| formula | case | method | remark | result |
|---|---|---|---|---|
| GaN (gallium(III) nitride) | Ta substitutional on Ga, q = +1, S = 1/2, approximate Cs symmetry | PBEsol on HSE06 geometries | - | net unpaired spin on all gallium atoms combined 0.20 electrons; net unpaired spin on all nitrogen atoms combined 0.31 electrons; net unpaired spin on all tantalum atoms combined 0.48 electrons |
| GaP (gallium(III) phosphide) | defect pair of a P vacancy and a H interstitial defect, q = +1, S = 1/2, approximate Cs symmetry | r2SCAN on HSE06 geometries | this charge is never the stable one | net unpaired spin on all gallium atoms combined 0.62 electrons; net unpaired spin on all hydrogen atoms combined 0.11 electrons; net unpaired spin on all phosphorus atoms combined 0.27 electrons |
| Si (elemental silicon) | defect pair of a substitutional Ga impurity and a Mn interstitial defect, q = 0, S = 2, approx. Cs point group | DD-PBE0 on HSE06 geometries | - | net unpaired spin on all gallium atoms combined 0.06 electrons; net unpaired spin on all manganese atoms combined 3.53 electrons; net unpaired spin on all silicon atoms combined 0.41 electrons |
| monoclinic gallia | defect pair of a Hf substitutional on Ga and a Li substitutional on Ga, defect charge 0, S = 1/2, Ga positions (6 × O, d_avg = 2.00 Å) and (6 × O, d_avg = 2.00 Å), ~C1 point symmetry | DD-PBE0 on HSE06 geometries | - | net unpaired spin on all gallium atoms combined -0.01 electrons; net unpaired spin on all hafnium atoms combined 0.00 electrons; net unpaired spin on all lithium atoms combined 0.00 electrons; net unpaired spin on all oxygen atoms combined 1.01 electrons |